According to r²SCAN, BaAc2Si2O8 (R-3m) has a ΔH_f of -3.5 eV per atom.
According to HSE06+D3, CdI2-type germanium disulphide (without spin polarization) has a ΔH_f of -0.3 eV per atom. Measurements on GeS2 (phase not stated) find a formation enthalpy of -125.4 kJ/mol (298 K).
According to r²SCAN, BaCaSn (P6_3/mmc) has a ΔH_f of -0.7 eV per atom.
According to HSEsol, NaSnP (P6_3mc) has a ΔH_f of -0.3 eV per atom.
At the r²SCAN level, DyGaSb2 (Cmcm) shows a ΔH_f of -0.7 eV per atom.
According to r²SCAN, Sc2Zr3Si4 (P2_1/c) has a ΔH_f of -0.9 eV per atom.
According to r²SCAN, RbUO3Cl (P21/m) has a ΔH_f of -2.9 eV per atom.
At the r2SCAN+rVV10 level, NaIn2Cl3 (I4/mmm) shows a ΔH_f of -1.3 eV per atom.
According to r²SCAN, Fe3Ni3Ge2 (R3m) has a ΔH_f of -0.1 eV per atom.
At the r²SCAN level, LaNiGe (I4_1md) shows a ΔH_f of -0.8 eV per atom.
At the r²SCAN level, Pd2GaSb (Pmn21) shows a ΔH_f of -0.5 eV per atom.
According to r2SCAN+U, double perovskite Ca2FeMoO6 has a ΔH_f of -2.5 eV per atom.
At the r2SCAN+rVV10 level, CsLiCdTe2 (P4_2/mmc) shows a ΔH_f of -1.1 eV per atom.
According to r²SCAN, Mg3Pd3Sn4 (Im-3m) has a ΔH_f of -0.4 eV per atom.
At the r²SCAN level, KSbF6 (potassium antimony hexafluoride) (Ccce) shows a ΔH_f of -2.8 eV per atom.
At the rev-vdW-DF2 level, ZrTiBr (P-3m1) shows a ΔH_f of -0.5 eV per atom.
According to DFT-LDA, KRh2P2 (I4/mmm) has a ΔH_f of -0.8 eV per atom.
According to r²SCAN, Ti2CuP (P2_1/m) has a ΔH_f of -0.8 eV per atom.
At the HSE level, BaSmFe2O5 (P4/mmm) shows a ΔH_f of -2.5 eV per atom.
At the r²SCAN level, Sc2PtC (P6_3/mmc) shows a ΔH_f of -0.8 eV per atom.
At the r²SCAN level, ordered Sr0.5Ca0.5Cu (Amm2) shows a ΔH_f of -0.1 eV per atom.
At the r2SCAN+rVV10 level, GdBrCl (P3m1) shows a ΔH_f of -2.2 eV per atom.
At the r2SCAN+rVV10 level, K3Cd2Bi3 (Cmcm) shows a ΔH_f of -0.4 eV per atom.
At the r2SCAN+rVV10 level, Rb3Bi2Cl9 (P321) shows a ΔH_f of -1.7 eV per atom.
According to r²SCAN, ordered Rb0.5Na0.5FeO2 (Pc) has a ΔH_f of -1.7 eV per atom.
According to r²SCAN, Ta2V2CrOs3 (Pm) (without spin polarization) has a ΔH_f of -0.2 eV per atom.
According to r²SCAN, Lu2TcO5 (C2/m) has a ΔH_f of -3.1 eV per atom.
At the r²SCAN level, ThAuGe (P6_3/mmc) shows a ΔH_f of -0.8 eV per atom.
According to r²SCAN, RbCuF3 (rubidium copper trifluoride) (Pbam) has a ΔH_f of -2.4 eV per atom.
According to r²SCAN, Th2AlAs (Cmcm) has a ΔH_f of -0.9 eV per atom.
According to r²SCAN, LaPtAl2 (Cmcm) has a ΔH_f of -1.0 eV per atom.
According to r2SCAN+U+rVV10, NiVBr6 (R-3) has a ΔH_f of -0.6 eV per atom.